Simulation summary

| formula | symmetry | case | theory | remark | result |
|---|---|---|---|---|---|
| amorphous In-Ga oxide (In:Ga = 2:1) | - | O atom (bonded to 2 In and 2 Ga at 1.86 to 2.39 Å), defect-free, quenched sample 4 | LAK on r²SCAN geometries | such values missed their lab check; a learned potential made the glass | ¹⁷O quadrupolar coupling constant C_Q -3.61 MHz |
| 3R-MoS$_2$ | R3m | point defect Bi$_{Mo}$ | DD-RSH-CAM | spin-orbit coupling matters here, and is left out; this method missed its lab check | acceptor ionization energy (0/-1) 0.20 eV; trap depth E$_c$ − E$_t$ (0/-1) 1.12 eV |
| antipolar orthorhombic (Pbca) ZrO2 with N on 1.56% of the anion sites and Cl on 1.56% of the anion sites | - | stress-free, Zr32O62NCl cell | HSE06 on r²SCAN+rVV10 geometries | not checked against measurements | computed VBM–CBM gap (counting any defect levels) 4.97 eV |
| adsorbed Ir(CH$_2$CHCH)(CO)$_3$ on Ir(100) | - | - | optB88-vdW//rev-vdW-DF2 | the same calculation in rev-vdW-DF2 missed its lab check | formation energy relative to Ir(s), CH$_4$(g), H$_2$O(g) and H$_2$(g) 4.60 eV |
| rutile GeO$_2$ | P4$_2$/mnm | nearest-neighbor As$_{Ge}$–H$_{i}$ pair, charge +1, spin 1/2, about C1 symmetry, nucleus: H with 1 O at 0.99 Å, part of the defect, 2.52 Å from the atom with the most spin | DD-PBE0 on HSE06 geometries | this charge is never the stable one | isotropic ¹H HFCC a$_{iso}$ -7.24 MHz; ¹H anisotropic hyperfine constant b (A∥ = a + 2b) 5.18 MHz; atomic spin population (Voronoi partitioning) 0.002 electrons |
| hydrogenated amorphous silicon (a-Si:H) containing 10% hydrogen (H$_{12}$Si$_{108}$ supercell) | - | reaction Si-H + CH3OH → Si-OCH3 + H2 of one molecule with one Si-H bond, bond length 1.49 Å (site chosen for a low product energy), attacked Si bonded to 1 H and 3 Si, leaving H bonded to 1 Si | r²SCAN+rVV10 | not checked against measurements; a learned potential made the glass; some cells of the glass have a lower form | energy of the unreacted molecule adjacent to the bond vs. the isolated molecule and guest-free glass -0.19 eV |
| ordered Hf$_{0.5}$Zr$_{0.5}$O$_2$ | Pc | nearest-neighbor Si$_{Hf}$–V$_{O}$ pair, polar orthorhombic phase, Hf and Zr in alternate (001) planes, charge +1, spin 1/2, on the O site with 2 Hf and 2 Zr at a mean 2.19 Å, about C1 symmetry, nucleus: Zr with 6 O at 2.06 to 2.27 Å, 3.4 Å from the atom with the most spin | DD-PBE0 on HSE06 geometries | this charge is never the stable one | atomic spin population (Voronoi partitioning) 0.167 electrons |
| bilayer of ZrSSe (S-Zr-Se from the bottom) on GaSe with its upper layer shifted 7/12 of the cell's long diagonal from AbbA AbC stacking | - | planes lettered upward from the bottom, anions in caps, common lattice by strain, AbbA BcA registry at 1/3 | r²SCAN+rVV10 | not checked against measurements | E$_{rel}$ vs. AbbA BcA stacking 18.14 meV per unit cell; spacing of the atomic planes bounding the van der Waals gap 3.263 angstrom; electrostatic potential jump from the vacuum below to the vacuum above -89.4 mV |
| gas-phase dissociative ionization e⁻ + GaMe(NMe2)2 → GaMe(NMe2) + NMe2⁺ (rearranged) + 2 e⁻ | - | - | r²SCAN-D4//ωB97X-D3(BJ) | not checked against measurements | reaction threshold energy from thermochemistry at 0 K 8.91 eV |
| gaseous AsCl2(hmds) | - | name: (bis(trimethylsilyl)amino)dichloroarsine | G0W0@ωB97X-D3(BJ)//ωB97X-D3(BJ) | not checked against measurements | binding energy of occupied level 18 counted down from the HOMO, degenerate levels counted once 22.2 eV; binding energy of occupied level 19 counted down from the HOMO, degenerate levels counted once 23.1 eV; binding energy of occupied level 20 counted down from the HOMO, degenerate levels counted once 24.4 eV; binding energy of occupied level 21 counted down from the HOMO, degenerate levels counted once 24.9 eV; binding energy of occupied level 22 counted down from the HOMO, degenerate levels counted once 26.5 eV |
| monolayer NbOCl$_2$ in the NbOI$_2$ structure | - | at +4% strain along the halogen-bridged axis with the other axis held, uniform polarization reversal at fixed lattice | r²SCAN+rVV10 | not checked against measurements | polarization reversal barrier 17.26 meV per 8-atom cell |
| InGaZnO$_4$ in the amorphous state | - | O atom (bonded to 3 In and 1 Ga; to 2 In and 1 Ga without the defect; 3.54 Å from the defect) at an O vacancy holding two H (charge 0; as one H on metal and a hydroxyl; the missing O was bonded to 3 In; nearest metals In at 2.0 Å, In at 2.2 Å, In at 2.3 Å, Zn at 3.0 Å and In at 3.2 Å) | r2SCAN | such values missed their lab check; a learned potential made the glass; includes a lasting rearrangement of the glass | ¹⁷O quadrupolar coupling constant C_Q -2.48 MHz; quadrupole asymmetry parameter η 0.68 |
| monoclinic HfO2 | P21/c | Mg on Hf's site next to Ta on Hf's site, charge 0, spin 1/2, about C1 symmetry, nucleus: O with 1 Mg at 2.16 Å and 2 Hf at 2.17 to 2.23 Å, with the most spin | r²SCAN on HSE06 geometries | this charge is never the stable one | eQV_zz/h at the ¹⁷O nucleus -13.6 MHz; atomic spin population (Voronoi partitioning) 0.787 electrons |
| surface-fluorinated rutile-type SnO$_2$(110) with an areal F density of 9.3 nm⁻² | - | reaction SnH4* → Sn vacancy + SnH4(g) at a top Sn atom (originally bonded to 5 O and 1 F), 1.29 nm² slab cell | rev-vdW-DF2//r²SCAN+rVV10 | not checked against measurements; a state may be metastable; sensitive to the slab's thickness; the last uptake includes an O atom's return to its site | E$_{des}$ of the etch product 0.90 eV |
| Hf–N bond-breaking step in wet etching of surface-oxidized hafnium nitride by aqueous H$_2$O$_2$ (Hf(OH)$_3$-NHHf(OH)$_3$ cluster, no O–O scission) | - | microsolvated by 3 extra waters, 1 mol/L etchant, metal binds the entering ligand first | PBE0-D3(BJ)/SMD//B3LYP-D4 | this method missed its lab check; in ωB97M-V/SMD it lies below a neighboring minimum, so is no barrier from that side; includes the metal's uptake of water; the metal may hold too few waters; forms with a further bridge, which can be much lower, were left out | ΔG‡(TS2, H transfer) measured from the separated reactants at 25 °C -138.0 kJ/mol; relative Gibbs energy of the third transition state (hydrogen transfer, 25 °C, separated reactants = 0) -163.9 kJ/mol |
| amorphous InGaZnO_x (In/Ga/Zn molar ratio 3/1/1) | - | O atom (bonded to 2 In and 2 Ga; 2.52 Å from the defect) at an O vacancy holding two H (charge 0; as two H on metals; the missing O was bonded to 1 In and 2 Ga; nearest metals Ga at 2.0 Å, Ga at 2.2 Å, In at 2.7 Å, In at 3.4 Å and In at 3.6 Å) | r2SCAN | not checked against measurements; a learned potential made the glass; with the core hole its sign may differ | initial-state contribution to the O 1s binding energy shift from the average over O atoms in the defect-free film 0.73 eV; initial-state O 1s core-level shift (CLS) from the same atom's binding energy in the pristine structure 0.39 eV |
| otherwise H-covered Ge(001) with a (2×1) reconstruction | - | reaction AsH3(g) → AsH2* + H* (dissociative adsorption; AsH2 goes to the Ge atom and H to the Sn atom) at the two atoms of one dimer (bare Ge and bare Sn), in-plane supercell area 2.56 nm² | r²SCAN+rVV10 | - | d(As-Ge) of the new bond, product 2.45 angstrom; d(H-Sn) of the new bond, product 1.72 angstrom |
| gallium dangling bond back-bonded to three N atoms with an H atom added, near the interface of Si$_3$N$_4$ on the polar faces of GaN | - | at a depth of 0.6 Å in GaN, measured from interface 1 between its Ga face (0001) and Si$_3$N$_4$ | HISS | one site in one model; shallow levels aren't counted; a lower structure may be missing; a form with H as a separate proton is probably lower | q (E$_{VBM}$ ≤ E$_F$ ≤ E$_{CBM}$, GaN) 0.00 e |
| bare Ti(0001) slab | - | surface Ti atom (bonded to 9 Ti, and to 2 Cl of the adsorbate; 0.1 Å above the adsorbate-free surface's top heavy atom; one of 2 alike) beside the adsorbed product of the step MoCl5 → MoCl4* + Cl*, 0.84 nm⁻² coverage | r²SCAN on r²SCAN+rVV10 geometries | the product may have lower forms | Bader charge on Ti in the ground state 0.51 e; Ti Bader charge (core-hole state, incl. hole charge) -0.14 e |
| pristine NiAl(110) | - | ordered monolayer of the phosphonic acid C12H27O3P (R-PO(OH)2 → RPO3* + H2, R = dodecyl), 2-molecule cell, 3.46 molecules/nm² | optB88-vdW on rev-vdW-DF2 geometries | not checked against measurements; the molecules pull a cation off the surface, and may etch it | grafting energy per molecule from the vapour onto the ungrafted surface (favourable when negative) -4.47 eV |
| reaction Ti(CH3)2Cp2* + H* → Ti(CH3)2(Cp)* + CpH* on N/Ti-terminated TiN(100) | - | - | rev-vdW-DF2 | this method missed its lab check; only an estimate, as no saddle converged | E$_a$ relative to separately adsorbed reactants 1.68 eV |
| HfC | Fm-3m | vacancy-mediated migration of gold, substitutional on the Hf site, paired with a Hf vacancy, chemical potentials limited by the elemental phases or spontaneous vacancy formation, competing compounds neglected | RPBE on r²SCAN geometries | the same calculation in r2SCAN missed its lab check; an upper bound; a lower path may be missing; diffusion in real samples may be far faster | E$_a$ for diffusion, equilibrium c$_v$, Hf-rich 8.85 eV; E$_a$ for diffusion, equilibrium c$_v$, C-rich 7.73 eV |
| In$_2$O$_3$ in the amorphous state | - | O atom (bonded to 4 In at 2.15 to 2.24 Å), no defects, quench #6 | r²SCAN with semicore states | such values missed their lab check; a learned potential made the glass; the sign means little, as η is near 1 | ¹⁷O quadrupolar coupling constant C_Q -1.82 MHz |
| cleavage by aqueous HCl of the W–N bond in a WO$_2$(OH)-NHWO$_2$OH cluster modeling the oxidized surface of tungsten nitride | - | route starting with metal binding of the new group, in 1 M pre-associated etchant with 3 extra explicit solvent waters | ωB97M-V/C-PCM//B3LYP-D4 | this method missed its lab check; includes the metal's uptake of water; the metal may hold too few waters; forms with a further bridge, which can be much lower, were left out | relative Gibbs energy of the pre-reactive complex (25 °C, separated reactants as zero) -69.3 kJ/mol; G(TS1) − G(separated reactants) for W–Cl formation at 25 °C -54.8 kJ/mol; ΔG(INT) relative to isolated reactants (bond unbroken, new metal-bound group other than H₂O, T = 25 °C) -99.7 kJ/mol; ΔG of TS2 vs. separated reactants (W–N cleavage, 25 °C) -58.9 kJ/mol; G(product complex) − G(separated reactants) at 25 °C -135.3 kJ/mol |